Calculated properties

| Compound | Case | Method | Remark | Result |
|---|---|---|---|---|
| H2 adsorbed on the silicon-terminated (112) face of tetragonal MoSi2 already carrying 12.1 silicon adatoms per square nanometer | A = 1.24 nm² | optB88-vdW//rev-vdW-DF2 | the same calculation in rev-vdW-DF2 missed its lab check on clean surfaces | adsorption energy (negative if bound) -0.09 eV; change in adsorption energy from the clean surface (positive if weaker) -0.01 eV |
| InF3(01-12) | reaction InI* + 2 F* → In vacancy + InF2I(g) at a top In atom (originally bonded to 6 F), 1.17 nm² cell | r²SCAN+rVV10 | not checked against measurements | desorption energy of the etch product 4.62 eV |
| Y2O3 (amorphous) | reaction Y-O + H2O → Y-OH + H-O of one molecule with one Y-O bond, at one 2.27 Å bond picked for a low product and as typical, with the attacked Y bonded to 7 O, and the leaving O to 4 Y at angles of 93°, 123° and 133° to the bond, before the molecule comes | r²SCAN+rVV10 | a learned potential made the glass | Bader charge of the attacked Y 2.25 e; Bader charge of the leaving O -1.45 e |
| formation of the MnO2Cl⁺/O⁻ ion pair in electron collisions with free MnO3Cl molecules | - | ωB97M-V//ωB97X-D3(BJ) | not checked against measurements; unsure, as CCSD(T) disagrees; the double hybrid and the other functionals disagree; spin-contaminated | thermochemical threshold energy at 0 K 12.20 eV |